First-principles data

fluorinated monoclinic HfO2(-111) surface at a F coverage of 18.3 nm⁻², reaction HfH4* → Hf vacancy + HfH4(g) at a top Hf atom (originally bonded to 6 F; already out on the surface, 6.3 Å from its lattice site), in a rebuilt form of the surface, 1.31 nm² cell / rev-vdW-DF2//r2SCAN+rVV10 (remark: not checked against measurements; the last uptake includes an O atom's return to its site; the surface has many rebuilt forms, and lower ones may exist; the surface is metastable, as it has a lower form) / etch product desorption energy: 3.59 eV
(111) surface of β-PbF2, reaction PbCl* + F* → Pb vacancy + PbFCl(g) at a top Pb atom (originally bonded to 7 F), 1.35 nm² cell / rev-vdW-DF2//r2SCAN+rVV10 (remark: not checked against measurements; may include a rearrangement of the surface; the vacancy's form may be peculiar to r2SCAN+rVV10) / etch product desorption energy: 2.85 eV
(0001) surface of fluorinated α-Al2O3, 10.2 F atoms/nm², reaction Al(THF)2* + 3 F* → Al vacancy + AlF3(THF)2(g) at a top Al atom (originally bonded to 3 F and 3 O), in a rebuilt form of the surface, 1.37 nm² cell / ωB97M-V//r2SCAN+rVV10 (remark: not checked against measurements; a state may be metastable; the surface has many rebuilt forms, and lower ones may exist) / etch product desorption energy: 5.02 eV
clean Y2O3(111) surface of the bixbyite phase, reaction YCl3(NH3)* + 3 H* (on O) → Y vacancy holding 3 H + YCl3(NH3)(g) at a top Y atom (originally bonded to 5 O), 1.94 nm² cell / rev-vdW-DF2//r2SCAN+rVV10 (remark: not checked against measurements; a state may be metastable) / etch product desorption energy: 5.96 eV